Computed values

At the PET-OMAD-S (machine-learned potential) level, SrPdTe [I4₁md, no. 109] (remark: without LO-TO splitting) shows a highest Γ-point phonon frequency of 194 cm-1. According to DFT-HSE06, the (100) NbMoN surface [P4/nmm, no. 129] (12.3 Å film) has an electron work function of 3.71 eV. At the DFT-PBEsol level, the (101̄0) beta2-Na₂ThF₆ surface (15.6 Å film) shows an EA of 1.31 eV. At the HSEsol level, the (100) Cu₂GeSe₃ surface [Cmc2₁, no. 36] (17.5 Å film) (remark: doubtful: it includes the strain energy of another functional's geometry) shows an E_surf of 0.24 J/m^2. At the PET-MAD-S 1.6 (machine-learned potential) level, the (110) ordered Hf₀.₂Ti₀.₈C surface [I4/mmm, no. 139] (8.7 Å film) shows an E_surf of 1.91 J/m^2. According to DFT-PBEsol, Co₄Cu [R3̄m, no. 166] has a density of states within about 0.2 eV of the Fermi energy of 0.914 states/eV per atom, a spin polarisation near the Fermi level of -64.61 % and a highest spin magnetic moment among all atomic sites of 1.645 Bohr magnetons. According to DFT-PBEsol, the (001) perovskite YCrO₃ surface (5.2 Å film) (remark: not the ground state) has an EA of 3.50 eV. According to PET-MAD-S 1.6 (machine-learned potential), CaScTaIr₂ [I4̄m2, no. 119] has a minimum optical phonon frequency ω_min at the Γ point (imaginary modes negative) of 92.35 cm-1. At the DFT-r2SCAN level, neutral antisite Ga on the Y sublattice in Y₂PdGa₇ [P4̄m2, no. 115] (30-atom cell) shows a density of states within about 0.4 eV of the Fermi energy of 0.285 states/eV per atom. At the AM05 level, the (100) Cr₃Al₄ surface [I4/mmm, no. 139] (6.0 Å film) (remark: doubtful: the cells may be in different spin or electronic states, so their differences needn't come from the stated change) shows an electron work function of 3.74 eV. According to B3PW91, Al3InO4 [Amm2] has a V/N of 14.0 Å³/atom. At the DFT-r2SCAN level, the (100) surface of SrCuPtGe2 [I-4m2] (12.9 Å film) shows a mean NN distance of 2.594 Å, a slab thickness between the outermost nuclei of 11.35 Å and a shortest interatomic distance of 2.442 Å.